First-principles data

| compound | space group | theory | result | experimental value |
|---|---|---|---|---|
| Ag3Hg2In3Te8 | P-4 | HSE | calculated smallest direct gap 0.70 eV | - |
| AgAuS | Cc | HSE | calculated smallest direct gap 1.34 eV | - |
| sodium lanthanum sulfide (NaLaS2) | Cmmm | HSE | calculated smallest direct gap 2.66 eV; D_calc 3.71 g/cc; decomposition energy (negative if stable) 27 meV/atom | - |
| HgAu2GeTe4 | I222 | HSE | calculated smallest direct gap 0.06 eV | - |
| MgMn4Se5 | Cmcm | HSE | calculated smallest direct gap 2.48 eV | - |
| ordered Rb0.5Na0.5O | Pmmn | HSE | calculated smallest direct gap 4.35 eV | - |
| barium metatantalate (BaTa2O6) | Fm-3m | HSE | calculated smallest direct gap 3.43 eV | BaTa2O6 (tetragonal, P4/mbm): band gap = 3.8 eV |
| AgBiS2 | P3121 | HSE | calculated smallest direct gap 1.85 eV | - |
| AgBe2(BO3)F2 | R32 | HSE | calculated smallest direct gap 4.74 eV | - |
| CsRb3Te2 | P21/m | HSE | calculated smallest direct gap 2.58 eV | - |
| RuSbAs | Pmn21 | HSE | calculated smallest direct gap 1.18 eV | - |
| BiF6Rb3 | P-31c | HSE | calculated smallest direct gap 6.29 eV | - |